Calculated properties

YPt6B2 in P6/mmm, neutral Y vacancy, 54-atom cell
functional: DFT (r2SCAN)
electronic density of states near the Fermi level (within about 0.4 eV): 0.293 states/eV per atom

Fe-langasite Sr₃Fe₃Si₂NbO₁₄, boron at the silicon position, 1 in 6
functional: DFT-PBEsol
remark: not the ground state
substitution energy E_sub: 2.72 eV

Nb2W5Mo5 in C2/m, neutral Nb vacancy, 36-atom cell
functional: hybrid DFT (HSE06)
electronic density of states near the Fermi level (within about 0.4 eV): 0.425 states/eV per atom

PdTl₂Br₄ in P4/mmm
functional: r²SCAN0
calculated occupied-unoccupied gap: 2.642 eV

antifluorite Li₂O, boron at the lithium position, 1 in 32
functional: PBE0
calculated widest band gap in the vicinity of the Fermi level: 5.763 eV
calculated occupied-unoccupied gap: 5.763 eV
experiment: undoped Li2O (Fm-3m): band gap = 8.0 eV (single crystal)

PtLa₆Se₅ in C2/m
functional: PET-OMat-S (machine-learned potential)
remark: without LO-TO splitting
ω_max(Γ): 164 cm⁻¹

PtSr₂H₄ in I4/mmm, rhodium at the platinum position, 1 in 5
functional: DFT (r2SCAN)
substitution energy E_sub: 1.99 eV

MgYNiCu in F-43m, (110) surface, 11.4 Å film
functional: HISS+SOC
calculated band gap Eg: 0.00 eV